Computed values

gaseous GaHFCl, name: chlorofluorohydridogallium by ωB97M-V//ωB97X-D3(BJ) → Ga 4p character of the excess-electron orbital in the relaxed anion 40 %, Ga 4s character of the excess-electron orbital in the relaxed anion 27 %, H 1s character of the excess-electron orbital in the relaxed anion 11 %, Cl 3p character of the excess-electron orbital in the relaxed anion 10 %, F 2p character of the excess-electron orbital in the relaxed anion 5 %, fraction of the relaxed anion's excess-electron orbital outside the occupied free-atom shells 7 %